Computed values

AlPd₈ in #139, (001) face, d_slab = 3.9 Å / HSE06 / work function φ: 4.81 eV
AlAu₃Mn₂ in #99 / r2SCAN+rVV10 / DOS near EF (about ±0.4 eV): 0.294 states/eV per atom / spin polarization near the Fermi level: -6.50 % / maximum spin magnetic moment on a single atom: 4.287 μB